Calculated properties

1. Ca2Os2O7 (P3_121): r2SCAN meta-GGA energy of formation -2.02 eV per atom
2. (111)-oriented V4MnFe3 surface (P4/mmm): r2SCAN meta-GGA work function 4.22 eV
3. 3R-calcium digermanide: r2SCAN+rVV10 net moment 0.00 μB per atom
4. ScV2Ge (I4_1/amd): r2SCAN meta-GGA net moment 0.00 μB per atom
5. Cs2SrTe2 (Ibam): diffusion Monte Carlo on cohesion (with LDA's fixed nodes) cohesive energy by diffusion Monte Carlo 3.06 eV per atom
6. Ti6VMn6Fe2Ga2Si (C2/m): r2SCAN meta-GGA energy of formation -0.28 eV per atom
7. Mn5Co2Al (Pmn2_1), double counting: fixed, kelvin: 600: r2SCAN+DMFT at 600 K with a fixed double counting, paramagnetic paramagnet's gap by DMFT 0.0 eV, largest instantaneous local moment along one axis by DMFT 3.39 μB
8. CaZnUO5 (P-1): r2SCAN+rVV10 volume 14.1 Å³ per atom
9. In2AlO4 (R-3m): r2SCAN meta-GGA density 6.31 g/cm³, energy above competing phases 99 meV/atom, cohesive energy 5.01 eV/atom
10. plumbous oxide (Ibam): r2SCAN+rVV10 calculated band gap 2.29 eV [experiment: PbO (phase not stated): band gap 2.8 eV]
11. Co3TiS5 (I-4): r2SCAN+rVV10 (remark: the magnetic order is undecided) net moment 0.00 μB per atom
12. Co3RhSi2 (R-3m): r2SCAN meta-GGA volume 11.5 Å³ per atom
13. CaZn2CoTe4 (P3m1): r2SCAN meta-GGA energy of formation -0.74 eV per atom
14. GaRuO4 (P-42_1m): SCAN lead of the best altermagnetic order over the best other 2.0 meV per magnetic atom, mean altermagnetic splitting 0.056 eV, largest altermagnetic splitting 0.33 eV
15. MgZn2Be2Te5 (Pc): r2SCAN+rVV10 calculated least direct gap 2.36 eV
16. CaCl2F8 (P4/mcc): r2SCAN meta-GGA shear modulus 17 GPa, Young's modulus 39 GPa